Computed values

Calculations on C on B's site next to Si on B's site in h-BN in P63/mmc (at the measured lattice, charge +1, spin 1/2, about C1 symmetry, nucleus: B with 3 N at 1.43 to 1.46 Å, 2.64 Å from the atom with the most spin) with HSE06 hybrid DFT (remark: in a test radical the isotropic part was over 25% off the all-electron value) yield a principal ¹¹B hyperfine coupling constant of smallest magnitude of -0.82 MHz, an intermediate-magnitude principal value of A(¹¹B) of -1.38 MHz, a largest-magnitude principal value of A(¹¹B) of -3.12 MHz and a core-polarization contribution to the ¹¹B isotropic hyperfine coupling constant of -0.51 MHz.